First-principles data

Formula, Symmetry, System, Theory, Result, measured
NaHSe, P4mm, -, rev-vdW-DF2, mass per unit volume 2.264 g/cm^3; mean distance to the closest neighbouring atom 1.988 Å; a-axis length 4.213 Å; lattice parameter c 4.255 Å; shortest interatomic distance involving Na 2.980 Å, -
Au9AgIn2, I4/mmm, "I4/mmm-type order, 56% pairs of dissimilar atoms", r²SCAN, mass per unit volume 16.13 g/cm^3; mean distance to the closest neighbouring atom 2.927 Å; a-axis length 5.870 Å; lattice parameter c 25.22 Å, -
PbHgZn2Te4, P3m1, -, HSE06, mass per unit volume 6.293 g/cm^3; mean distance to the closest neighbouring atom 2.779 Å; a-axis length 4.473 Å; lattice parameter c 15.97 Å; average distance from the Hg site to its 4 nearest neighbors 2.801 Å, -
Hf2SnSe3Te3, P3m1, -, r²SCAN+D3(BJ), mass per unit volume 7.047 g/cm^3; mean distance to the closest neighbouring atom 2.778 Å; a-axis length 3.893 Å; lattice parameter c 19.67 Å; average distance from the Sn site to its 6 nearest neighbors 2.896 Å, -
C2H5F6N2As, P21/c, -, r²SCAN+D3(BJ), mass per unit volume 2.522 g/cm^3; mean distance to the closest neighbouring atom 1.365 Å; a-axis length 7.344 Å; lattice constant b 9.216 Å; lattice parameter c 9.744 Å; cell angle beta (conventional cell) 100.8 degrees, -
LuCuSn2, P4/nmm, -, r²SCAN, mass per unit volume 9.247 g/cm^3; mean distance to the closest neighbouring atom 2.848 Å; a-axis length 4.312 Å; lattice parameter c 9.195 Å; average distance from the Cu site to its 12 nearest neighbors 2.914 Å, -
La2Ni4GaAl3, P-4m2, -, PBEsol, mass per unit volume 6.436 g/cm^3; mean distance to the closest neighbouring atom 2.558 Å; a-axis length 4.239 Å; lattice parameter c 9.522 Å; average distance from the Ni site to its first coordination shell 2.422 Å, -
face-centered tetragonal In, -, -, r²SCAN, mass per unit volume 7.239 g/cm^3, "density 7.31 g/cm³ (face-centred tetragonal, 293 K)"
C4H8N2Te4, C2/m, -, r²SCAN+D3(BJ), mass per unit volume 3.454 g/cm^3; mean distance to the closest neighbouring atom 1.329 Å; a-axis length 11.37 Å; lattice constant b 14.18 Å; lattice parameter c 3.549 Å; cell angle beta (conventional cell) 92.74 degrees, -
Pb4Si3, R3m, -, r²SCAN, mass per unit volume 6.926 g/cm^3; mean distance to the closest neighbouring atom 2.688 Å; a-axis length 4.236 Å; lattice parameter c 84.51 Å; average distance from the Pb site to its 4 nearest neighbors 2.907 Å, -
Ga7As3Bi4, R3m, -, r²SCAN, mass per unit volume 6.579 g/cm^3; mean distance to the closest neighbouring atom 2.579 Å; a-axis length 4.286 Å; lattice parameter c 73.72 Å; average distance from the Ga site to its 4 nearest neighbors 2.630 Å, -
Ir7Sn, Fm-3m, uniaxial strain ∥ [110]: +1.6%, r²SCAN, mass per unit volume 20.30 g/cm^3; mean distance to the closest neighbouring atom 2.756 Å; shortest Ir–X distance (X in the first shell) 2.756 Å; maximum first-shell Ir–neighbour separation r_max 2.804 Å; mean lateral strain ε_lat -0.419 %, -